- beta-SiC, vanadium on the C site, charge +3, V relaxed off the site, like an interstitial beside a vacancy, no free-carrier scattering, 1e20 defects/cm³: HSE06 (partly with r²SCAN force constants) + T-matrix and Boltzmann transport (remark: the same calculation in r2SCAN missed its lab check on dopants that give free carriers; the defect's scattering is probably a little low) mean phonon scattering rate at 2 THz due solely to defect-induced IFC changes 0.63 ns⁻¹, mean phonon scattering rate at 3 THz due solely to defect-induced IFC changes 4.9 ns⁻¹, mean phonon scattering rate at 4 THz due solely to defect-induced IFC changes 41 ns⁻¹, mean phonon scattering rate at 6 THz due solely to defect-induced IFC changes 130 ns⁻¹, mean phonon scattering rate at 8 THz due solely to defect-induced IFC changes 190 ns⁻¹, mean phonon scattering rate at 12 THz due solely to defect-induced IFC changes 220 ns⁻¹